Simulation summary

GaSb (space group F-43m), in shear on (110) along [001], other stresses relaxed
functional: r2SCAN
strain energy at 21% shear strain: 165.5 meV/atom
strain energy at 24.5% shear strain: 222.2 meV/atom
strain energy at 28% shear strain: 285.2 meV/atom
strain energy at 29.5% shear strain: 313.6 meV/atom
strain energy at 31.5% shear strain: 354.3 meV/atom

InAs (space group F-43m), in uniaxial strain normal to (100), lateral lattice held
functional: r2SCAN
stored elastic energy at 1.2% elongation: 1.0 meV/atom
stored elastic energy at 3% elongation: 6.4 meV/atom
stored elastic energy at 6% elongation: 25.2 meV/atom
stored elastic energy at 9% elongation: 55.2 meV/atom
stored elastic energy at 12% elongation: 95.4 meV/atom
stored elastic energy at 15% elongation: 144.8 meV/atom

MgF2 (space group P4_2/mnm), rutile-type structure, in shear on (001) along [010], other stresses relaxed
functional: r2SCAN
strain energy at 1.4% shear strain: 0.4 meV/atom
strain energy at 3.5% shear strain: 2.4 meV/atom
strain energy at 7% shear strain: 9.6 meV/atom
strain energy at 10.5% shear strain: 21.6 meV/atom
strain energy at 14% shear strain: 38.4 meV/atom
strain energy at 17.5% shear strain: 59.9 meV/atom

CoFe (space group Pm-3m), in shear on (110) along [1-11], other stresses relaxed
functional: PBEsol
strain energy at 17.5% shear strain: 60.1 meV/atom
strain energy at 19.2% shear strain: 68.7 meV/atom
strain energy at 21% shear strain: 76.4 meV/atom

Ge (space group Fd-3m), ordered alloy with Ti substituting for 1 of 16 Ge atoms, neutral Ge15Ti cell of symmetry F-43m, in shear on (111) along [11-2], other stresses relaxed
functional: r2SCAN
strain energy at 21% shear strain: 90.7 meV/atom
strain energy at 24.5% shear strain: 116.1 meV/atom
strain energy at 26.2% shear strain: 128.8 meV/atom

Ru (space group P63/mmc), ordered alloy with Hf on 1 of 16 Ru sites, neutral Ru15Hf cell of symmetry P-6m2, in tension along [0001], other stresses relaxed
functional: r2SCAN
remark: run without spin, though a magnetic state lies lower at the highest stress
stored elastic energy at 15% elongation: 310.2 meV/atom

Fe (space group Im-3m), in shear on (110) along [001], other stresses relaxed
functional: PBEsol
strain energy at 21% shear strain: 153.9 meV/atom

InP (space group F-43m), ordered alloy with Bi substituting for 1 of 8 P atoms, neutral In8P7Bi cell of symmetry F-43m, in tension along [111], other stresses relaxed
functional: r2SCAN
stored elastic energy at 15% elongation: 158.2 meV/atom
stored elastic energy at 16.2% elongation: 179.7 meV/atom
stored elastic energy at 17.5% elongation: 200.8 meV/atom

VN (space group Fm-3m), in shear on (111) along [11-2], other stresses relaxed
functional: r2SCAN
remark: in r2SCAN the structure is unstable, or nearly so, even before it's strained
strain energy at 21% shear strain: 164.0 meV/atom
strain energy at 24.5% shear strain: 217.4 meV/atom
strain energy at 28% shear strain: 278.9 meV/atom
strain energy at 31.5% shear strain: 347.5 meV/atom
strain energy at 35% shear strain: 422.5 meV/atom
strain energy at 38.5% shear strain: 502.5 meV/atom

BeSe (space group F-43m), in tension along [110], other stresses relaxed
functional: r2SCAN
stored elastic energy at 30% elongation: 342.9 meV/atom

Ti2AlN (space group P63/mmc), MAX-phase structure, in tension along [10-10], other stresses relaxed
functional: r2SCAN
stored elastic energy at 15% elongation: 184.9 meV/atom
stored elastic energy at 17.5% elongation: 232.6 meV/atom
stored elastic energy at 20% elongation: 281.3 meV/atom
stored elastic energy at 22.5% elongation: 330.0 meV/atom
stored elastic energy at 25% elongation: 378.5 meV/atom
stored elastic energy at 27.5% elongation: 426.1 meV/atom

Mo3Al (space group Pm-3n), Cr3Si-type structure, in shear on (011) along [100], other stresses relaxed
functional: r2SCAN
strain energy at 21% shear strain: 217.0 meV/atom
strain energy at 24.5% shear strain: 287.7 meV/atom
strain energy at 28% shear strain: 363.8 meV/atom
strain energy at 31.5% shear strain: 443.0 meV/atom
strain energy at 35% shear strain: 521.4 meV/atom

PdSi (space group Pnma), MnP-type structure, axes b < a < c, in tension along [010], other stresses relaxed
functional: r2SCAN
remark: past the first instability in r2SCAN
stored elastic energy at 15% elongation: 93.4 meV/atom
stored elastic energy at 17.5% elongation: 123.3 meV/atom
stored elastic energy at 20% elongation: 153.5 meV/atom
stored elastic energy at 21.2% elongation: 168.4 meV/atom
stored elastic energy at 22.5% elongation: 182.5 meV/atom

AlP (space group F-43m), in tension along [100], other stresses relaxed
functional: r2SCAN
stored elastic energy at 15% elongation: 150.8 meV/atom
stored elastic energy at 17.5% elongation: 206.6 meV/atom
stored elastic energy at 20% elongation: 270.8 meV/atom
stored elastic energy at 22.5% elongation: 343.1 meV/atom
stored elastic energy at 25% elongation: 422.8 meV/atom
stored elastic energy at 27.5% elongation: 509.2 meV/atom

IrSi (space group Pnma), MnP-type structure, axes b < a < c, in tension along [010], other stresses relaxed
functional: r2SCAN
remark: past the first instability in r2SCAN
stored elastic energy at 17.5% elongation: 87.8 meV/atom
stored elastic energy at 20% elongation: 121.6 meV/atom
stored elastic energy at 22.5% elongation: 161.3 meV/atom
stored elastic energy at 25% elongation: 204.7 meV/atom
stored elastic energy at 26.1% elongation: 224.3 meV/atom
stored elastic energy at 27.5% elongation: 248.8 meV/atom

GeTe (space group R3m), polar rhombohedral structure, in shear on (11-20) along [-1101], other stresses relaxed
functional: r2SCAN
remark: the structure may change to another form before the highest stress
strain energy at 5.7% shear strain: 9.3 meV/atom
strain energy at 6.1% shear strain: 10.6 meV/atom
strain energy at 7% shear strain: 13.7 meV/atom
strain energy at 8.8% shear strain: 20.5 meV/atom
strain energy at 10.5% shear strain: 28.2 meV/atom
strain energy at 11.3% shear strain: 31.9 meV/atom

NbSi2 (space group P6_222), C40 structure, in shear on (11-20) along [0001], other stresses relaxed
functional: r2SCAN
strain energy at 1.4% shear strain: 1.3 meV/atom
strain energy at 3.5% shear strain: 8.1 meV/atom
strain energy at 7% shear strain: 32.1 meV/atom
strain energy at 10.5% shear strain: 71.4 meV/atom
strain energy at 14% shear strain: 124.7 meV/atom
strain energy at 17.5% shear strain: 189.7 meV/atom

TiO2 (space group P4_2/mnm), rutile-type structure, in tension along [001], other stresses relaxed
functional: r2SCAN
remark: past the first instability in r2SCAN
stored elastic energy at 45% elongation: 1029.7 meV/atom

Si3N4 (space group P31c), α-Si3N4-type structure, in shear on (0001) along [-12-10], other stresses relaxed
functional: r2SCAN
remark: the indices depend on the axes' setting, which may be turned 180° about c from the usual one
strain energy at 21% shear strain: 190.6 meV/atom
strain energy at 24.5% shear strain: 257.0 meV/atom
strain energy at 28% shear strain: 332.2 meV/atom
strain energy at 29.8% shear strain: 372.6 meV/atom
strain energy at 30.6% shear strain: 392.2 meV/atom

Cu (space group Fm-3m), ordered alloy with Rh substituting for 1 of 16 Cu atoms, neutral Cu15Rh cell of symmetry Im-3m, in tension along [110], other stresses relaxed
functional: r2SCAN
stored elastic energy at 10% elongation: 29.6 meV/atom